DFT results

When one impact of a neutral 50 eV Ar atom on bare monoclinic HfO2(-111) (incident at 75° from the normal, on a line that passes 0.52 Å from O at the top and 1.84 Å from Hf 0.9 Å below the top, slab at 0 K, depths below the host's highest atom, negative above it) is calculated with r2SCAN molecular dynamics (remark: one trajectory, not a mean), the gain in potential energy (at 112.5 fs) is 15.94 eV, the gain in potential energy (at 152.7 fs) is 13.65 eV and the gain in potential energy (at 276.3 fs) is 9.82 eV.